First-principles data

| Formula | Space group | Functional | ε″ (interband, 3 eV) | ε″ (interband, 5 eV) |
|---|---|---|---|---|
| Ba3Pt2Sb3 | Cmcm | r2SCAN+rVV10 | 7.6 | 7.0 |